Computed values

Calculations on one impact of a neutral 15 eV He atom on bare W(100) surface (incidence along the surface normal, impact parameter 1.63 Å with respect to first-layer W and 1.06 Å with respect to W at 1.5 Å depth, surface temperature 0 K, depth counted downward from the top host atom) with r²SCAN molecular dynamics (remark: one trajectory, not a mean) yield a kinetic energy of the projectile (at 116.9 fs) of 5.88 eV.

Calculations on one impact of a neutral 4 eV Xe atom on bare Pt(111) surface (45° off-normal incidence, aimed along a line 1.71 Å from one top-layer Pt atom and 0.47 Å from another, substrate temperature 0 K, depths relative to the highest substrate atom, negative above it) with r²SCAN molecular dynamics (remark: one trajectory, not a mean) yield a kinetic energy of the projectile (at 1.3 fs) of 4.06 eV, a kinetic energy of the projectile (at 27.2 fs) of 4.09 eV, a kinetic energy of the projectile (at 53.7 fs) of 4.11 eV, a kinetic energy of the projectile (at 80.2 fs) of 4.04 eV, a kinetic energy of the projectile (at 107.2 fs) of 3.71 eV and a kinetic energy of the projectile (at 136.2 fs) of 2.55 eV.

With r²SCAN molecular dynamics, we obtain for one impact of a neutral 25 eV F atom on bare Mo(110) surface (incidence along the surface normal, impact parameter 0.87 Å with respect to first-layer Mo and 0.84 Å with respect to Mo at 2.1 Å depth, surface temperature 0 K, depth counted downward from the top host atom) (remark: one trajectory, not a mean) a kinetic energy of the projectile (at 21.7 fs) of 15.24 eV, a kinetic energy of the projectile (at 27.5 fs) of 9.46 eV, a kinetic energy of the projectile (at 33.2 fs) of 14.49 eV, a kinetic energy of the projectile (at 38.4 fs) of 14.82 eV, a kinetic energy of the projectile (at 48.9 fs) of 13.42 eV and a kinetic energy of the projectile (at 54.3 fs) of 12.68 eV.

With r²SCAN molecular dynamics, we obtain for one impact of a neutral 35 eV Ar atom on Si(100)-(2×1) surface with all dimers doubly occupied by F (one per dimer atom) (incident along the normal, aimed at a point 0.1 Å from the highest Si atom, on a line that passes 0.59 Å from F 1.5 Å above the top and 0.10 Å from Si at the top, slab at 0 K, depths below the host's highest atom, negative above it) (remark: one trajectory, not a mean) a kinetic energy of the projectile (at 33.1 fs) of 8.09 eV, a kinetic energy of the projectile (at 45.2 fs) of 3.39 eV, a kinetic energy of the projectile (at 70.8 fs) of 0.62 eV, a kinetic energy of the projectile (at 111.2 fs) of 0.39 eV, a kinetic energy of the projectile (at 186.1 fs) of 0.83 eV and a kinetic energy of the projectile (at 216.1 fs) of 0.86 eV.

With r²SCAN molecular dynamics, we obtain for one impact of a neutral 15 eV Ar atom on clean monoclinic HfO$_2$($\bar{1}$11) surface (incident along the normal, aimed at a point 0.1 Å from the middle of the widest gap between the top atoms, on a line that passes 0.30 Å from O 2.0 Å below the top and 1.78 Å from Hf 1.5 Å below the top, slab at 0 K, depths below the host's highest atom, negative above it) (remark: one trajectory, not a mean) a kinetic energy of the projectile (at 50.9 fs) of 0.56 eV, a kinetic energy of the projectile (at 69.4 fs) of 4.79 eV, a kinetic energy of the projectile (at 82 fs) of 6.43 eV, a kinetic energy of the projectile (at 93.4 fs) of 7.17 eV, a kinetic energy of the projectile (at 104.3 fs) of 7.42 eV and a kinetic energy of the projectile (at 115.1 fs) of 7.46 eV.

Calculations on one impact of a neutral 56 eV Ar atom on (0001) facet of a graphite crystal (incident along the normal, aimed at a point 0.1 Å from the middle of the widest gap between the top atoms, on a line that passes 1.32 Å from C at the top and 1.36 Å from C at the top, slab at 0 K, at the moment of the greatest force on the projectile) with r²SCAN molecular dynamics (remark: the total energy wasn't well conserved; one trajectory, not a mean) yield a kinetic energy of the projectile of 29.67 eV.

Calculations on one impact of a neutral 25 eV F atom on bare Cu(111) (incident along the normal, aimed at a point 0.1 Å from the highest Cu atom, on a line that passes 0.10 Å from Cu at the top and 1.36 Å from Cu 2.1 Å below the top, slab at 0 K, depths below the host's highest atom, negative above it) with r²SCAN molecular dynamics (remark: the pseudopotentials make the closest collision's repulsion too low; one trajectory, not a mean) yield a kinetic energy of the projectile (at 0.5 fs) of 26.91 eV, a kinetic energy of the projectile (at 4.3 fs) of 28.10 eV, a kinetic energy of the projectile (at 8 fs) of 27.32 eV, a kinetic energy of the projectile (at 12.5 fs) of 0.62 eV, a kinetic energy of the projectile (at 15 fs) of 5.97 eV and a kinetic energy of the projectile (at 21.7 fs) of 9.47 eV.

With r²SCAN molecular dynamics, we obtain for one impact of a neutral 5 eV Cl atom on rearranged form of amorphous SiO2 with F (incident along the normal, aimed at a point 0.1 Å from the highest Si atom, on a line that passes 0.89 Å from F 0.8 Å above the top and 0.10 Å from Si 0.4 Å below the top, slab at 0 K, depths below the host's highest atom, negative above it) (remark: one trajectory, not a mean; a learned potential made the glass) a kinetic energy of the projectile (at 1.3 fs) of 5.05 eV, a kinetic energy of the projectile (at 13.3 fs) of 5.05 eV, a kinetic energy of the projectile (at 25.4 fs) of 4.53 eV, a kinetic energy of the projectile (at 35.2 fs) of 2.71 eV, a kinetic energy of the projectile (at 42.4 fs) of 1.61 eV and a kinetic energy of the projectile (at 70.4 fs) of 0.59 eV.